formula; case; functional; remark; log10 reaction rate (s⁻¹ per free site, from gas, 1 Torr, 25 °C); log10 reaction rate (s⁻¹ per free site, from gas, 1 Torr, 250 °C); log10 reaction rate (s⁻¹ per free site, from gas, 1 Torr, 600 °C); log10 of the rate constant in s⁻¹ for reaction from the adsorbed state at 25 °C; log10 of the rate constant in s⁻¹ for reaction from the adsorbed state at 250 °C; log10 of the rate constant in s⁻¹ for reaction from the adsorbed state at 600 °C
hydroxylated (0001) surface of α-quartz SiO2 with 9.7 geminal Si-OH groups per nm²; etch step (*O)2SiF2 + ClF3(g) → (*O)SiF3 + *OClF2 (ClF3 breaking the Si-O back bond), simulation box with 1.44 nm² in-plane area; transition-state theory on HSE06-D3(BJ)//r²SCAN+rVV10 with a ωB97M-V cluster correction; "r2SCAN+rVV10 missed its lab check on barriers; a lower path may exist; this method's largest rise lies between other states"; -18.0; -10.2; -5.8; -13.8; -3.1; 2.6